Simulation summary

1. aqueous equilibrium HS⁻ ⇌ S²⁻ + H⁺, ligand, in any protonation state: sulfide: LC-ωPBE-D3(BJ)/SMD//B3LYP-D4 with no outer waters and a literature proton hydration energy (remark: the same calculation in ωB97M-V/SMD missed its lab check; the method's mean absolute error on like measurements is 3.8 log units) acid dissociation constant (pKa) at 25 °C 45.0
2. [Ga(C<sub>2</sub>H<sub>3</sub>N<sub>3</sub>)(H<sub>2</sub>O)<sub>5</sub>]3+ = [Ga(C<sub>2</sub>H<sub>3</sub>N<sub>3</sub>)(OH)(H<sub>2</sub>O)<sub>4</sub>]2+ + H+ (aqueous), ligand, in any protonation state: 1,2,4-triazole: ωB97M-V/SMD//B3LYP-D4 with 12 explicit outer waters plus a DLPNO-CCSD(T) correction found without them (remark: the same calculation in ωB97M-V/SMD missed its lab check; the method's mean absolute error on like measurements is 1.9 log units) acid dissociation constant (pKa) at 25 °C 4.4
3. dissociation of aqueous [SeO(OH)<sub>2</sub>] into H⁺ and [SeO<sub>2</sub>(OH)]⁻: LC-ωPBE-D3(BJ)/SMD//B3LYP-D4 with no outer waters and a literature proton hydration energy (remark: the same calculation in ωB97M-V/SMD missed its lab check; the method's mean absolute error on like measurements is 4.1 log units) acid dissociation constant (pKa) at 25 °C 6.1
4. dissociation of aqueous [VOF(OH)<sub>2</sub>] into H⁺ and [VO<sub>2</sub>F(OH)]⁻: r2SCAN-D4/SMD//B3LYP-D4 with no outer waters and a literature proton hydration energy (remark: the same calculation in ωB97M-V/SMD missed its lab check; the method's mean absolute error on like measurements is 4.0 log units) acid dissociation constant (pKa) at 25 °C -0.3
5. reaction [Co(OH)<sub>2</sub>(H<sub>2</sub>O)<sub>4</sub>] ⇌ [Co(OH)<sub>3</sub>(H<sub>2</sub>O)]⁻ + 2 H<sub>2</sub>O + H⁺ in aqueous solution: r2SCAN-D4/SMD//B3LYP-D4 with no outer waters and a literature proton hydration energy (remark: the same calculation in ωB97M-V/SMD missed its lab check; the method's mean absolute error on like measurements is 4.0 log units) acid dissociation constant (pKa) at 25 °C 8.5
6. dissociation of aqueous [Si(C<sub>6</sub>H<sub>5</sub>O<sub>2</sub>)(OH)<sub>3</sub>] into H⁺ and [Si(C<sub>6</sub>H<sub>4</sub>O<sub>2</sub>)(OH)<sub>3</sub>]⁻, ligand, in any protonation state: catecholate: LC-ωPBE-D3(BJ)/SMD//B3LYP-D4 with no outer waters and a literature proton hydration energy (remark: the same calculation in ωB97M-V/SMD missed its lab check; the method's mean absolute error on like measurements is 4.1 log units) acid dissociation constant (pKa) at 25 °C 5.5
7. aqueous protolytic equilibrium [Ni(C<sub>2</sub>H<sub>3</sub>N<sub>3</sub>)(H<sub>2</sub>O)<sub>5</sub>]²⁺ ⇄ [Ni(C<sub>2</sub>H<sub>2</sub>N<sub>3</sub>)(H<sub>2</sub>O)<sub>5</sub>]⁺ + H⁺, ligand, in any protonation state: 1,2,4-triazole: ωB97M-V/C-PCM//B3LYP-D4 with no outer waters and a literature proton hydration energy (remark: the same calculation in ωB97M-V/SMD missed its lab check) acid dissociation constant (pKa) at 25 °C 3.6
8. [Cr(NH<sub>3</sub>)<sub>4</sub>(H<sub>2</sub>O)<sub>2</sub>]3+ = [Cr(NH<sub>3</sub>)<sub>4</sub>(OH)(H<sub>2</sub>O)]2+ + H+ (aqueous): PBE0-D3(BJ)/SMD//B3LYP-D4 with 12 explicit outer waters (remark: the same calculation in ωB97M-V/SMD missed its lab check; the method's mean absolute error on like measurements is 2.2 log units) acid dissociation constant (pKa) at 25 °C 1.4
9. aqueous protolytic equilibrium [MoCl(H<sub>2</sub>O)<sub>5</sub>]²⁺ ⇄ [MoCl(OH)(H<sub>2</sub>O)<sub>4</sub>]⁺ + H⁺: r2SCAN-D4/SMD//B3LYP-D4 with no outer waters and a literature proton hydration energy (remark: the same calculation in ωB97M-V/SMD missed its lab check; the method's mean absolute error on like measurements is 4.0 log units) acid dissociation constant (pKa) at 25 °C -0.1
10. loss of H⁺ from [PdCl(H<sub>2</sub>O)<sub>3</sub>]⁺ to give [PdCl(OH)(H<sub>2</sub>O)<sub>2</sub>] in water: r2SCAN-D4/SMD//B3LYP-D4 with no outer waters and a literature proton hydration energy (remark: the same calculation in ωB97M-V/SMD missed its lab check; the method's mean absolute error on like measurements is 4.0 log units) acid dissociation constant (pKa) at 25 °C 0.2
11. dissociation equilibrium [ZrF(OH)(H<sub>2</sub>O)<sub>6</sub>]²⁺ ⇄ H⁺ + [ZrF(OH)<sub>2</sub>(H<sub>2</sub>O)<sub>4</sub>]⁺ + H<sub>2</sub>O in aqueous medium: ωB97M-V/SMD//B3LYP-D4 with 12 explicit outer waters plus a DLPNO-CCSD(T) correction found without them (remark: the same calculation in ωB97M-V/SMD missed its lab check; the method's mean absolute error on like measurements is 1.9 log units) acid dissociation constant (pKa) at 25 °C 4.0
12. ionic dissociation of C<sub>6</sub>H<sub>13</sub>NO<sub>4</sub> in liquid H2O yielding C<sub>6</sub>H<sub>12</sub>NO<sub>4</sub>⁻ + H⁺, ligand, in any protonation state: bicinate: ωB97M-V/SMD//B3LYP-D4 with 12 explicit outer waters (remark: the method's mean absolute error on like measurements is 1.1 log units) acid dissociation constant (pKa) at 25 °C 8.7, standard reaction Gibbs energy at 25 °C 49.5 kJ mol⁻¹
13. dissociation of aqueous [Si(OH)<sub>4</sub>] into H⁺ and [SiO(OH)<sub>3</sub>]⁻: ωB97M-V/SMD//B3LYP-D4 with 12 explicit outer waters (remark: this method missed its lab check; the method's mean absolute error on like measurements is 1.6 log units) acid dissociation constant (pKa) at 25 °C 8.6, standard reaction Gibbs energy at 25 °C 49.3 kJ mol⁻¹
14. dissociation of [Zn(HO<sub>2</sub>)(H<sub>2</sub>O)<sub>5</sub>]⁺ into [Zn(HO<sub>2</sub>)(OH)(H<sub>2</sub>O)<sub>3</sub>], H<sub>2</sub>O and H⁺ in water, ligand, in any protonation state: peroxide: LC-ωPBE-D3(BJ)/SMD//B3LYP-D4 with no outer waters and a literature proton hydration energy (remark: the same calculation in ωB97M-V/SMD missed its lab check; the method's mean absolute error on like measurements is 4.1 log units) acid dissociation constant (pKa) at 25 °C 8.8